[LAK on r2SCAN geometries] amorphous InGaZnO4 of low density (4.75 g/cm³), Zn atom (neighbours O at 2.01, 2.04, 2.10 and 2.10 Å; H at 1.84 and 2.00 Å; nearest metal In at 2.97 Å; 1.84 Å from the defect) at an O vacancy holding two H (charge 0; as two H on metals; the missing O was bonded to 2 In, 1 Ga and 1 Zn; nearest metals Zn at 2.0 Å, Ga at 2.4 Å, In at 2.5 Å, In at 2.5 Å and Ga at 3.3 Å) (remark: such values missed their lab check; a learned potential made the glass; the sign means little, as η is near 1): quadrupole coupling C_Q of ⁶⁷Zn = 8.8 MHz, field-gradient asymmetry η = 0.93